Computed values

PBEsol predicts that the Co2Pt2NiAl (010) surface (space group #12) (thickness t = 3.7 Å) has an electronic density of states near the Fermi level (within about 0.2 eV) of 1.202 states/eV per atom, a spin polarization near the Fermi level of -60.82 % and a highest spin moment of any atom of 1.767 μ_B.